Q: What does HSE06 give for a neutral Hf vacancy defect (VHf) in ordered Hf$_{0.5}$Zr$_{1.5}$N (#164) (36-atom cell)?
A: The density of states within about 0.4 eV of the Fermi level is 0.515 states/eV per atom.

Task: estimate the r2SCAN result for Al$_{4}$Co$_{5}$Mn (#123).
Answer: density of states within about 0.4 eV of the Fermi level 0.406 states/eV per atom, spin polarisation near the Fermi level 26.51 % and largest spin moment on one atom 3.219 μB